With AM05, we obtain for a (110) slab of BaZn$_2$ (Imma) (6.3 Å film) a density of states within about 0.2 eV of the Fermi level of 0.867 states/eV per atom.
Calculations on a (100) slab of HfNb$_2$Mo$_8$ (C2/m) (7.8 Å film) with HSE06 hybrid DFT yield a density of states within about 0.2 eV of the Fermi level of 0.708 states/eV per atom.
Calculations on a (110) slab of AuGa (Pnma) (9.3 Å film) with r2SCAN+SOC (remark: doubtful) yield a density of states within about 0.2 eV of the Fermi level of 0.275 states/eV per atom.
With GAM, we obtain for a (11-20) slab of ScZrSnC (P6$_3$mc) (6.7 Å film) a density of states within about 0.2 eV of the Fermi level of 0.690 states/eV per atom.
Calculations on the (0001) surface of MoPt3Ni3 (P63/m) (6.4 Å film) with DFT (PBEsol) yield a density of states within about 0.2 eV of the Fermi level of 1.002 states/eV per atom.
Calculations on a (11-20) slab of MgNi$_4$P$_2$ (R-3m) (3.8 Å film) with r2SCAN meta-GGA yield a density of states within about 0.2 eV of the Fermi level of 0.549 states/eV per atom.
With WC, we obtain for a thin film exposing the (110) face of MgScAu$_2$ (about 9 Å thick) a density of states within about 0.2 eV of the Fermi level of 0.604 states/eV per atom.
Calculations on Mg$_2$InBi (Pmmn) with SOGGA (remark: doubtful) yield a density of states within about 0.2 eV of the Fermi level of 0.408 states/eV per atom.
With EV93, we obtain for a (001) slab of MgSc$_3$Zn (Cmcm) (9.4 Å film) a density of states within about 0.2 eV of the Fermi level of 1.245 states/eV per atom.
Calculations on a (11-20) slab of TiTaZnC (R3m) (4.6 Å film) with DFT (PBEsol) yield a density of states within about 0.2 eV of the Fermi level of 0.846 states/eV per atom.
Calculations on a (100) slab of Zr$_2$Al$_3$ (Fdd2) (7.2 Å film) with DFT (PBEsol) yield a density of states within about 0.2 eV of the Fermi level of 0.907 states/eV per atom.
With SCAN+rVV10, we obtain for a thin film exposing the (10-10) face of Pd$_6$InBi$_2$ (about 13 Å thick (on the ordered crystal's own axes)) a density of states within about 0.2 eV of the Fermi level of 0.327 states/eV per atom.